Calculated properties

1. Nb2 S8 Ta1 W1 (Imm2, No. 44): rev-vdW-DF2 net magnetic moment μ 0.00 Bohr magnetons per atom
2. tripotassium hexafluorogallate (Fm-3m, No. 225): r2SCAN+rVV10 net magnetic moment μ 0.00 Bohr magnetons per atom
3. Be1 Cu2 Si1 Te4 (I-42m, No. 121): r2SCAN meta-GGA net magnetic moment μ 0.00 Bohr magnetons per atom
4. Fe3 Mo2 Si1 (R-3m, No. 166): OFR2 (remark: the magnetic order is undecided) net magnetic moment μ 0.00 Bohr magnetons per atom
5. As2 S1 Te2 (R-3m, No. 166): HSE06+D3 net magnetic moment μ 0.00 Bohr magnetons per atom
6. Nd4 Sb1 Te3 (I4/mmm, No. 139): r2SCAN+rVV10 (remark: 4f moments left out) net magnetic moment μ 0.00 Bohr magnetons per atom
7. Hf5In (Cmmm): r2SCAN meta-GGA net magnetic moment μ 0.00 Bohr magnetons per atom
8. Hg1 O3 V1 (P-1, No. 2): r2SCAN+rVV10 net magnetic moment μ 0.00 Bohr magnetons per atom
9. B3 Pd5 (I4/mcm, No. 140): r2SCAN meta-GGA net magnetic moment μ 0.00 Bohr magnetons per atom
10. zincblende boron monophosphide (F-43m, No. 216): r2SCAN+rVV10 net magnetic moment μ 0.00 Bohr magnetons per atom
11. Ta2Ni3Se8 (Pbam): r2SCAN meta-GGA net magnetic moment μ 0.00 Bohr magnetons per atom
12. Ga3 Y1 Zr1 (Immm, No. 71): r2SCAN meta-GGA (remark: the magnetic order is undecided) net magnetic moment μ 0.04 Bohr magnetons per atom
13. rubidium lanthanum tantalate (P4/mmm, No. 123): HSE06 hybrid DFT net magnetic moment μ 0.00 Bohr magnetons per atom
14. Ag1 As1 In2 Te2 (I-4m2, No. 119): HSE06+D3 net magnetic moment μ 0.00 Bohr magnetons per atom
15. Ba4 P6 Pd5 Pt1 (Immm, No. 71): r2SCAN meta-GGA net magnetic moment μ 0.00 Bohr magnetons per atom
16. M-type terbium orthotantalate: r2SCAN meta-GGA (remark: 4f moments left out) net magnetic moment μ 0.00 Bohr magnetons per atom
17. O5 Rb1 Ta1 Ti1 (Pnma, No. 62): HSE06 hybrid DFT net magnetic moment μ 0.00 Bohr magnetons per atom
18. Ag2 Ca1 Se4 Si1 (I222, No. 23): r2SCAN+rVV10 net magnetic moment μ 0.00 Bohr magnetons per atom
19. ScHf4C5 (R-3m): r2SCAN meta-GGA net magnetic moment μ 0.00 Bohr magnetons per atom
20. B4 Mo1 Sc1 (Immm, No. 71): r2SCAN meta-GGA net magnetic moment μ 0.00 Bohr magnetons per atom
21. Ag1 Al2 Y1 (Cmcm, No. 63): r2SCAN meta-GGA net magnetic moment μ 0.00 Bohr magnetons per atom
22. SnO(SO4) (C2/c): r2SCAN+rVV10 net magnetic moment μ 0.00 Bohr magnetons per atom
23. tellurium(VI) fluoride (Pnma, No. 62): r2SCAN+rVV10 net magnetic moment μ 0.00 Bohr magnetons per atom
24. LaY2Ni (Pnma): r2SCAN meta-GGA net magnetic moment μ 0.24 Bohr magnetons per atom
25. Ge1 La5 Te4 (I4/m, No. 87): r2SCAN+rVV10 net magnetic moment μ 0.00 Bohr magnetons per atom
26. Cd1 Sn1 Tb1 (P6_3/mmc, No. 194): r2SCAN meta-GGA (remark: 4f moments left out) net magnetic moment μ 0.00 Bohr magnetons per atom
27. Hg2SnGeP4 (I-4): r2SCAN meta-GGA net magnetic moment μ 0.00 Bohr magnetons per atom
28. Al2 Ga3 La3 O14 Sn1 (P321, No. 150): r2SCAN meta-GGA net magnetic moment μ 0.00 Bohr magnetons per atom
29. Ge3 Ru2 Tm3 (Cmcm, No. 63): DFT (PBEsol) (remark: 4f moments left out) net magnetic moment μ 0.00 Bohr magnetons per atom
30. C4 Nb3 Sc1 (Cmmm, No. 65): r2SCAN meta-GGA net magnetic moment μ 0.00 Bohr magnetons per atom
31. Ag2 Ge1 Hg1 S3 Te1 (Cm, No. 8): HSE06 hybrid DFT net magnetic moment μ 0.00 Bohr magnetons per atom
32. Ag1 Ba1 Er1 S3 (C2/m, No. 12): HSE06 hybrid DFT (remark: 4f moments left out) net magnetic moment μ 0.00 Bohr magnetons per atom